PNO2F6 in C2/m, at p = 3 GPa
functional: SevenNet-l3i5+D3(BJ) (machine-learned potential)
remark: without LO-TO splitting
highest-frequency Γ mode without LO–TO splitting: 2418 cm^-1

LiAu3 in Pm-3m
functional: MACE-MPA-0 (machine-learned potential)
remark: without LO-TO splitting
highest-frequency Γ mode without LO–TO splitting: 255 cm^-1